ωB97M-V/SMD//B3LYP-D4 with no outer waters gives the aqueous equilibrium [SbF2(OH)4]⁻ + HF ⇌ [SbF3(OH)3]⁻ + H2O (remark: not checked against measurements, and ωB97M-V/SMD's mean absolute error on binding constants is 8.1 log units) a base-10 logarithm of the equilibrium constant at 25 °C of 6.5 and a standard free energy of reaction (ΔG°_r, 25 °C) of -37.1 kJ mol⁻¹.
harmonic transition-state theory on optB88-vdW//rev-vdW-DF2 predicts that the conversion of an adsorbed C6 ring into an adsorbed C6 chain on Mo(321) (chain-C6: a chain of bare carbon atoms, ring-C6: a ring of bare carbon atoms) (remark: the same calculation in rev-vdW-DF2 missed its lab check on barriers) has a log10 of the forward rate coefficient in s⁻¹ at 200 °C of 9.0, a log10 of the forward rate coefficient in s⁻¹ at 300 °C of 9.7, a log10 of the forward rate coefficient in s⁻¹ at 400 °C of 10.3 and a lg(k_rev/s⁻¹) at 300 °C of -5.1.
r²SCAN predicts that a Zn atom (bonded to 4 O at 1.94 to 2.01 Å) in amorphous phase of In-Ga-Zn-O with 1:1:4 cation stoichiometry (melt-quench model no. 2, without defects) (remark: such values missed their lab check; a learned potential made the glass; the sign means little, as η is near 1) has an electric quadrupole interaction constant C_Q(⁶⁷Zn) of 14.4 MHz and a η (EFG) of 0.97.
r²SCAN predicts that an O atom (bonded to 2 In and 1 Zn; 3.76 Å from the defect) at an O vacancy (charge 0; the missing O was bonded to 3 In and 1 Zn; nearest metals In at 1.5 Å, In at 2.0 Å, In at 2.4 Å, Zn at 2.5 Å and Zn at 3.1 Å) in glassy InGaZnO₄ (remark: not checked against measurements; a learned potential made the glass; with the core hole its sign may differ) has an initial-state ΔBE(O 1s) vs. the O mean in the defect-free film of -0.62 eV and a ΔEB(O 1s, initial state) with respect to the same site in the defect-free cell of 0.00 eV.
PBE0-D3(BJ)//ωB97X-D3(BJ) gives the gas-phase dissociative ionization e⁻ + ZrCpH → ZrH + Cp⁺ + 2 e⁻ (remark: not checked against measurements; a ground state's spin is unsure) a minimum energy thermochemically required for the reaction at 0 K of 12.87 eV.
PBEsol on HSE06 geometries gives a vacancy of O next to interstitial H in α-quartz SiO2 in P3221 (charge 0, spin 1/2, about C1 symmetry, nucleus: O with 2 Si at 1.61 Å, 3.85 Å from the atom with the most spin) (remark: this charge is never the stable one) an isotropic hyperfine interaction with the oxygen-17 nucleus of -2.97 MHz, a ¹⁷O anisotropic HFCC A_aniso (A∥ = A_iso + 2A_aniso) of -0.77 MHz, a ¹⁷O quadrupolar coupling constant CQ of -5.07 MHz and a local spin population from Voronoi analysis of 0.008 electrons.
ωB97X-D3(BJ) predicts that the reactant complex of the gas-phase ligand exchange Ir(C2H4)2Cp + AlCl3 → Ir(C2H4)2Cl + AlCpCl2 (singlet) has an Al–C distance (bond formed in the reaction) of 2.94 Å and an Al-C Mayer bond order (bond formed by the reaction) of 0.07.
HSE06 (relaxed in HSE06) + transition-state theory with r2SCAN prefactors predicts that V_O containing one H in amorphous In_3Ga_1Zn_1O_x (site-averaged value) (remark: a learned potential made the glass; not checked against measurements; in r2SCAN it would probably ionise first at some sites) has a log10 of the hop rate (s⁻¹) for the lowest-barrier H jump between metal atoms, charge state +1, 100 °C of -5.4, a log10 of the hop rate (s⁻¹) for the lowest-barrier H jump between metal atoms, charge state +1, 250 °C of -0.1 and a log10 of the hop rate (s⁻¹) for the lowest-barrier H jump between metal atoms, charge state +1, 400 °C of 2.9.